DFT results

| Formula | Symmetry | Functional | Result |
|---|---|---|---|
| K₄SiSeS₃ | P-43n, no. 218 | r2SCAN+rVV10 | bulk elastic modulus 25 GPa |
| Ca₆SnO₈ | Fm-3m, no. 225 | r2SCAN | hydrogenic donor binding energy 65.0 meV; effective donor Bohr radius a_D 10.0 angstrom; static relative permittivity ε_r screening a point charge 11.1 |